Ca6CuAu3 (P21/m, no. 11) / r²SCAN / average volume of calcium atoms by Bader partitioning: 17.6 Å^3 / average volume of copper atoms by Bader partitioning: 37.7 Å^3 / average volume of gold atoms by Bader partitioning: 47.5 Å^3